Computed values

rhombohedral In2YKBr6 (space group R3), neutral yttrium-on-indium antisite defect (site 1 of 2), 30-site supercell, all Δμ = 0 relative to the elemental phases | MS0 (remark: doubtful: it includes the strain energy of another functional's geometry) | formation energy E_f -0.23 eV
TlK, (11-20) slab, thickness of about 11 Å, with substitution of the outermost Tl by Hg | GGA-PBEsol (remark: doubtful: the cells may differ in a second way, such as a distortion that only some of them made, so their differences needn't come from the stated change) | mean distance to the closest neighbouring atom 3.291 Å | z_max − z_min of the atomic positions 8.924 Å | distance from a substituted site to the nearest host atom in the film 2.956 Å
tetragonal ordered Sr0.5Ca0.5NbO3 (space group I-42m), bismuth-on-calcium substitution, 1 of 4 replaced | optB88-vdW (remark: doubtful: it includes the strain energy of another functional's geometry) | energy of substitution 5.95 eV
alpha-MoO3 (space group Pnma), Mn substituting for Mo, 12.5% Mn | r2SCAN+rVV10 | cell spin magnetic moment 1 μB | maximum local spin moment 0.787 μB
orthorhombic TiRb2F5 (space group Immm), (010) face, 6.3 Å slab | PBEsol+SOC | magnetic moment per atom 0.12 Bohr magnetons per atom
tetragonal Al5Co4Ta (space group P4/mmm), (110) face, 4.0 Å slab | mBEEF | density of electronic states g(E) within roughly 0.2 eV on either side of the Fermi level 0.754 states/eV per atom
orthorhombic LiNaTe (space group Pnma), (010) face, 11.4 Å slab | HSE06 | calculated bandgap 2.85 eV
stannite Cu2HgGeS4 (space group I-42m), Se substituting for S, 1 in 16 | r2SCAN+D3(BJ)-ATM | energy of substitution 0.34 eV